First-principles data

crystal, symmetry, case, method, result
Ba2CeYTi2N6, P21, -, r2SCAN, D_calc 5.57 g cm⁻³; signed distance to the hull of all other phases (positive above) 31 meV atom⁻¹; cohesive energy 5.79 eV atom⁻¹
CaHf2N4Zr, No. 10, -, r2SCAN, formation energy -1.9 eV atom⁻¹
Li3Mg2Ni2, No. 166, -, r2SCAN, volume per atom 15 Å³/atom
AlGa2Ni3, No. 164, -, r2SCAN, volume per atom 12 Å³/atom
Fe3Ir5, No. 65, -, "r2SCAN, from the Fermi surface", mean plasma frequency 3.20 eV
Co3RuPd2, P4/mmm, -, r2SCAN, B0 199 GPa
In7Ir8K15O30, No. 8, -, r2SCAN, calculated energy band gap 1.8 eV
AsPdTe2Ti2(01-15) surface, No. 166, -, r2SCAN, E_vac − EF 4.6 eV
TaRh6In5, P2/m, -, r2SCAN, volume per atom 16 Å³/atom
Mg25Sn2As14, P1, -, HSE06, calculated energy band gap 1.2 eV
GeNaSe4Sr4, No. 81, -, r2SCANh, formation energy -1.9 eV atom⁻¹
Pb5Ir3O14, R-3m, (0001) surface, r2SCAN, surface energy γ 0.8 J/m2
KScTe2, No. 166, -, r2SCAN+rVV10, volume per atom 32 Å³/atom
Bi4Pb3Pd3(100) surface, No. 83, -, r2SCAN, surface energy γ 0.5 J/m2
IrO6Re2, No. 136, -, r2SCAN, formation energy -1.3 eV atom⁻¹
Hg2Se3Zn, No. 9, -, r2SCAN+rVV10, formation energy -0.4 eV atom⁻¹
Na4OPtS2, No. 55, -, HSE06, calculated energy band gap 2.2 eV
Cu3Sn, P63/mmc, (30-31) surface, r2SCAN+rVV10, E_vac − EF 4.6 eV
Pt5Si4(301) surface, No. 87, -, r2SCAN, surface energy γ 1.1 J/m2
Al3BaIr4Zr, No. 123, -, r2SCAN, magnetic moment per atom 0.0 μ_B/atom
BeCa7MgMn15P16, No. 1, -, r2SCAN, D_calc 3.57 g cm⁻³; signed distance to the hull of all other phases (positive above) 14 meV atom⁻¹; cohesive energy 4.00 eV atom⁻¹
CsHfN4Re, No. 173, -, r2SCAN+rVV10, signed distance to the hull of all other phases (positive above) 81 meV atom⁻¹
BaGa2Te4, No. 97, -, a search for surface states (r2SCAN), calculated energy depth to which empty surface states extend into the bandgap 0.00 eV; calculated in-gap extent of occupied surface states above the bulk VBM 0.00 eV; calculated part of the energy gap Eg taken up by surface states 0.00 eV
Au2Hf(110) surface, No. 139, -, r2SCAN, surface energy γ 1.2 J/m2